gaseous InCl2(NMe3), name: dichloro(trimethylamine)indium by CCSD(T)//ωB97X-D3(BJ) (remark: not checked against measurements) → vertical ionization energy 7.73 eV, adiabatic ionization energy 6.70 eV, vertical electron affinity 1.80 eV, adiabatic electron affinity 2.62 eV, anion vertical detachment energy 3.42 eV
gaseous GeMe3(dmp), name: (3-dimethylaminopropyl)trimethylgermane by B2GP-PLYP-D3(BJ)//ωB97X-D3(BJ) (remark: not checked against measurements) → vertical ionization energy 8.19 eV, adiabatic ionization energy (the cation is rearranged) 7.13 eV